First-principles data

When an In atom (neighbours O at 2.08, 2.16, 2.21, 2.21, 2.22 and 2.22 Å; nearest metal In at 3.28 Å; 2.65 Å from the defect) at interstitial H (charge +1; as a hydroxyl; nearest metals Ga at 2.4 Å, In at 2.6 Å, In at 2.9 Å, Zn at 3.0 Å and Ga at 3.1 Å) in In-Ga-Zn oxide (amorphous, 2:3:1 metal atomic ratio) is calculated with LAK on r2SCAN geometries (remark: such values missed their lab check, which had only other elements; a learned potential made the glass; includes a lasting rearrangement of the glass), the ¹¹⁵In NMR quadrupolar coupling parameter C_Q is -107 MHz and the quadrupole asymmetry parameter η is 0.56.
When an In atom (bonded to 6 O at 2.10 to 2.36 Å) in amorphous In-Ga-Zn oxide (In:Ga:Zn = 3:1:2) (defect-free, quenched sample 6) is calculated with LAK on r2SCAN geometries (remark: such values missed their lab check, which had only other elements; a learned potential made the glass), the ¹¹⁵In NMR quadrupolar coupling parameter C_Q is -105 MHz.
When an In atom (bonded to 5 O at 2.02 to 2.17 Å) in In-Ga-Zn oxide (amorphous, 2:1:1 metal atomic ratio) (defect-free, quenched sample 2) is calculated with LAK on r2SCAN geometries (remark: such values missed their lab check, which had only other elements; a learned potential made the glass), the ¹¹⁵In NMR quadrupolar coupling parameter C_Q is -258 MHz.
When an In atom (bonded to 6 O; 3.88 Å from the defect) at interstitial H (charge -1; as H on metal; nearest metals Zn at 1.7 Å, Zn at 1.7 Å, Zn at 2.7 Å, In at 2.9 Å and Zn at 3.0 Å) in In-Ga-Zn oxide (amorphous, 1:1:2 metal atomic ratio) is calculated with LAK on r2SCAN geometries (remark: such values missed their lab check, which had only other elements; a learned potential made the glass; usually not the lowest form at this charge), the ¹¹⁵In NMR quadrupolar coupling parameter C_Q is 229 MHz.
We ran r2SCAN meta-GGA on an In atom (bonded to 5 O; to 6 O without the defect; 2.45 Å from the defect) at an O vacancy (charge 0; the missing O was bonded to 3 In and 1 Ga; nearest metals In at 2.1 Å, In at 2.1 Å, Ga at 2.2 Å, In at 2.4 Å and In at 2.6 Å) in In-Ga-Zn oxide (amorphous, 3:1:1 metal atomic ratio) (remark: such values missed their lab check, which had only other elements; a learned potential made the glass; it may ionize in a larger cell) and found that its ¹¹⁵In NMR quadrupolar coupling parameter C_Q is 182 MHz and its quadrupole asymmetry parameter η is 0.83.
When an In atom (bonded to 5 O; 3.20 Å from the defect) at an O vacancy (charge 0; the missing O was bonded to 1 In and 2 Ga; nearest metals Ga at 1.5 Å, Ga at 1.7 Å, In at 2.4 Å, In at 3.2 Å and Ga at 3.6 Å) in a-InGaZnO<sub>4</sub> (cooling rate 3 K/ps) is calculated with LAK on r2SCAN geometries (remark: such values missed their lab check, which had only other elements; a learned potential made the glass), the ¹¹⁵In NMR quadrupolar coupling parameter C_Q is -169 MHz.
When an In atom (bonded to 5 O; 3.81 Å from the defect) at an O vacancy (charge +2; the missing O was bonded to 3 In; nearest metals In at 1.9 Å, In at 2.2 Å, In at 2.6 Å, In at 3.5 Å and In at 3.7 Å) in In-Ga-Zn oxide (amorphous, 10:1:1 metal atomic ratio) is calculated with HSE06 on r2SCAN geometries (remark: such values missed their lab check, which had only other elements; a learned potential made the glass; the structure isn't a minimum in HSE06; includes a lasting rearrangement of the glass; the sign means little, as η is near 1), the ¹¹⁵In NMR quadrupolar coupling parameter C_Q is -214 MHz.
When an In atom (neighbours O at 2.06, 2.08, 2.13, 2.20 and 2.28 Å; nearest metal Zn at 3.10 Å; 2.53 Å from the defect) at interstitial H (charge +1; as a hydroxyl; nearest metals In at 2.5 Å, Zn at 2.7 Å, In at 2.8 Å, Ga at 2.9 Å and In at 3.1 Å) in In-Ga-Zn oxide (amorphous, 2:1:2 metal atomic ratio) is calculated with HSE06 on r2SCAN geometries (remark: such values missed their lab check, which had only other elements; a learned potential made the glass; the sign means little, as η is near 1), the ¹¹⁵In NMR quadrupolar coupling parameter C_Q is 357 MHz and the quadrupole asymmetry parameter η is 1.
When an In atom (bonded to 6 O at 2.04 to 2.30 Å) in In-Ga-Zn oxide (amorphous, 4:2:3 metal atomic ratio) (defect-free, quenched sample 6) is calculated with r2SCAN with semicore states (remark: such values missed their lab check, which had only other elements; a learned potential made the glass; the sign means little, as η is near 1), the ¹¹⁵In NMR quadrupolar coupling parameter C_Q is 258 MHz.
We ran HSE06 on r2SCAN geometries on an In atom (bonded to 6 O; 2.59 Å from the defect) at an O vacancy (charge +2; the missing O was bonded to 3 In and 1 Zn; nearest metals In at 2.0 Å, In at 2.2 Å, In at 2.6 Å, Zn at 2.8 Å and Zn at 2.9 Å) in amorphous In-Zn oxide (In:Zn = 1:3) (remark: such values missed their lab check, which had only other elements; a learned potential made the glass; includes a lasting rearrangement of the glass; the sign means little, as η is near 1) and found that its ¹¹⁵In NMR quadrupolar coupling parameter C_Q is 140 MHz.
We ran r2SCAN meta-GGA on an In atom (bonded to 5 O; to 6 O without the defect; 2.46 Å from the defect) at an O vacancy (charge +2; the missing O was bonded to 3 In and 1 Zn; nearest metals In at 2.4 Å, In at 2.5 Å, Zn at 2.7 Å, In at 2.9 Å and Zn at 3.1 Å) in In-Ga-Zn oxide (amorphous, 5:1:6 metal atomic ratio) (remark: such values missed their lab check, which had only other elements; a learned potential made the glass) and found that its ¹¹⁵In NMR quadrupolar coupling parameter C_Q is -321 MHz and its quadrupole asymmetry parameter η is 0.30.
When an In atom (with a share of the trapped electrons; neighbours O at 2.12, 2.16, 2.23, 2.29 and 2.41 Å; nearest metal In at 2.87 Å; 3.69 Å from the defect) at interstitial H (charge -1; as a hydroxyl; nearest metals Ga at 2.6 Å, In at 2.6 Å, Ga at 2.6 Å, In at 2.7 Å and Ga at 3.1 Å) in In-Ga-Zn oxide (amorphous, 2:2:1 metal atomic ratio) is calculated with HSE06 on r2SCAN geometries (remark: such values missed their lab check, which had only other elements; a learned potential made the glass; it may ionize in a larger cell; metals trap two of the electrons, and in HSE06 such forms are almost never as stable as charge +1; the sign means little, as η is near 1), the ¹¹⁵In NMR quadrupolar coupling parameter C_Q is 213 MHz and the quadrupole asymmetry parameter η is 0.92.
When an In atom (bonded to 6 O at 2.08 to 2.46 Å) in In-Ga-Zn oxide (amorphous, 3:2:1 metal atomic ratio) (defect-free, quenched sample 1) is calculated with HSE06 on r2SCAN geometries (remark: such values missed their lab check, which had only other elements; a learned potential made the glass), the ¹¹⁵In NMR quadrupolar coupling parameter C_Q is 272 MHz.
When an In atom (bonded to 5 O; 3.10 Å from the defect) at interstitial H (charge -1; as a hydroxyl; nearest metals In at 2.6 Å, In at 2.7 Å, In at 2.8 Å, In at 2.8 Å and In at 3.1 Å) in amorphous-phase In<sub>2</sub>O<sub>3</sub> is calculated with HSE06 on r2SCAN geometries (remark: such values missed their lab check, which had only other elements; a learned potential made the glass; it may ionize in a larger cell; metals trap two of the electrons, and in HSE06 such forms are almost never as stable as charge +1; includes a lasting rearrangement of the glass), the ¹¹⁵In NMR quadrupolar coupling parameter C_Q is -86 MHz.
When an In atom (bonded to 5 O at 2.09 to 2.24 Å) in non-crystalline In-Zn oxide of metal composition In:Zn = 2:1 (defect-free, quenched sample 2) is calculated with r2SCAN with semicore states (remark: such values missed their lab check, which had only other elements; a learned potential made the glass; the sign means little, as η is near 1), the ¹¹⁵In NMR quadrupolar coupling parameter C_Q is 94 MHz.
When an In atom (bonded to 5 O and 1 H; to 6 O without the defect; 2.14 Å from the defect) at an O vacancy holding one H (charge +1; as H on metal; the missing O was bonded to 3 In and 1 Ga; nearest metals In at 2.2 Å, In at 2.2 Å, In at 2.3 Å, Ga at 2.4 Å and In at 3.1 Å) in In-Ga-Zn oxide (amorphous, 4:1:1 metal atomic ratio) is calculated with LAK on r2SCAN geometries (remark: such values missed their lab check, which had only other elements; a learned potential made the glass), the ¹¹⁵In NMR quadrupolar coupling parameter C_Q is -134 MHz.
When an In atom (bonded to 6 O; 3.38 Å from the defect) at an O vacancy (charge +2; the missing O was bonded to 4 In; nearest metals In at 2.1 Å, In at 2.3 Å, In at 2.3 Å, In at 2.6 Å and Zn at 3.0 Å) in amorphous In-Zn oxide (In:Zn = 1:1) is calculated with HSE06 on r2SCAN geometries (remark: such values missed their lab check, which had only other elements; a learned potential made the glass), the ¹¹⁵In NMR quadrupolar coupling parameter C_Q is 130 MHz.
We ran r2SCAN with semicore states on an In atom (bonded to 6 O at 2.06 to 2.60 Å) in non-crystalline In-Zn oxide of metal composition In:Zn = 1:2 (defect-free, quenched sample 1) (remark: such values missed their lab check, which had only other elements; a learned potential made the glass) and found that its ¹¹⁵In NMR quadrupolar coupling parameter C_Q is -328 MHz.
When an In atom (bonded to 6 O; 2.82 Å from the defect) at interstitial H (charge +1; as a hydroxyl; nearest metals In at 2.6 Å, In at 2.6 Å, Ga at 2.8 Å, In at 2.8 Å and In at 3.2 Å) in non-crystalline In-Ga oxide of metal composition In:Ga = 3:1 is calculated with r2SCAN meta-GGA (remark: such values missed their lab check, which had only other elements; a learned potential made the glass; includes a lasting rearrangement of the glass), the ¹¹⁵In NMR quadrupolar coupling parameter C_Q is 266 MHz and the quadrupole asymmetry parameter η is 0.49.
When an In atom (bonded to 6 O; 2.64 Å from the defect) at interstitial H (charge -1; as a hydroxyl; nearest metals Ga at 2.4 Å, In at 2.5 Å, Ga at 2.6 Å, In at 2.6 Å and In at 2.7 Å) in non-crystalline In-Ga oxide of metal composition In:Ga = 2:1 is calculated with LAK on r2SCAN geometries (remark: such values missed their lab check, which had only other elements; a learned potential made the glass; metals trap two of the electrons, and in HSE06 such forms are almost never as stable as charge +1), the ¹¹⁵In NMR quadrupolar coupling parameter C_Q is -433 MHz.
When an In atom (bonded to 5 O and 1 H; to 5 O without the defect; 2.33 Å from the defect) at interstitial H (charge -1; as H on metal; nearest metals In at 1.9 Å, In at 2.3 Å, Zn at 2.6 Å, Zn at 2.9 Å and In at 3.2 Å) in non-crystalline In-Zn oxide of metal composition In:Zn = 5:1 is calculated with LAK on r2SCAN geometries (remark: such values missed their lab check, which had only other elements; a learned potential made the glass; usually not the lowest form at this charge), the ¹¹⁵In NMR quadrupolar coupling parameter C_Q is -233 MHz.
We ran r2SCAN meta-GGA on an In atom (bonded to 6 O; 3.98 Å from the defect) at interstitial H (charge -1; as a hydroxyl; nearest metals Zn at 2.4 Å, Zn at 2.4 Å, Ga at 3.1 Å, In at 3.4 Å and Ga at 3.4 Å) in In-Ga-Zn oxide (amorphous, 1:1:4 metal atomic ratio) (remark: such values missed their lab check, which had only other elements; a learned potential made the glass; metals trap two of the electrons, and in HSE06 such forms are almost never as stable as charge +1) and found that its ¹¹⁵In NMR quadrupolar coupling parameter C_Q is 332 MHz and its quadrupole asymmetry parameter η is 0.50.